Computed values

monoclinic CuGaO8W2 [P2]
functional: PET-MAD-S 1.6+D3(BJ) (machine-learned potential)
bulk modulus: 163 GPa

CuCo [P-3m1]
functional: PET-OMat-S (machine-learned potential)
bulk modulus: 165 GPa

tetragonal AlBa2LiO4 [P4/mmm]
functional: SevenNet-0 (machine-learned potential)
bulk modulus: 78 GPa

monoclinic O6SSeSr2 [Pm]
functional: MACE-MPA-0 (machine-learned potential)
bulk modulus: 55 GPa

alpha-iron
functional: PET-OMat-S (machine-learned potential)
bulk modulus: 123 GPa
observed: bulk modulus 170 GPa (α)

fluorite-type lutetium dihydride
functional: PET-OMat-S (machine-learned potential)
bulk modulus: 88 GPa

tetragonal CGeSi2 [P-4m2]
functional: MACE-MPA-0 (machine-learned potential)
remark: doubtful: it relaxed to a cell whose proportions differ from the given one's by over 8%
bulk modulus: 111 GPa

wurtzite mercury selenide
functional: PBE+D3(BJ)
bulk modulus: 48 GPa
observed: HgSe (zincblende, F-43m): bulk modulus 50 GPa

osbornite (titanium nitride)
functional: DFT-r2SCAN
bulk modulus: 297 GPa
observed: bulk modulus 277 GPa

cubic hafnium oxide
functional: DFT-PBEsol
bulk modulus: 272 GPa
observed: HfO2 (PbCl2 type, Pnma): bulk modulus 340 GPa

orthorhombic Co2Fe2MnNi7 [Amm2]
functional: SevenNet-0 (machine-learned potential)
bulk modulus: 150 GPa

monoclinic CoO2Zn [Cm]
functional: PET-OMat-S (machine-learned potential)
bulk modulus: 127 GPa

tetragonal In3P2Sb [I-4m2], in the In3As2Sb lattice
functional: MACE-MPA-0 (machine-learned potential)
bulk modulus: 39 GPa

hexagonal MoN2W [P6_3/mmc]
functional: PET-MAD-S 1.6 (machine-learned potential)
bulk modulus: 306 GPa

LiAg2Ge [Fm-3m], on the lattice of LiPd2Ge
functional: SevenNet-l3i5 (machine-learned potential)
bulk modulus: 180 GPa

Ga3AlSb4 [P3m1]
functional: PET-OMAD-S+D3(BJ) (machine-learned potential)
bulk modulus: 54 GPa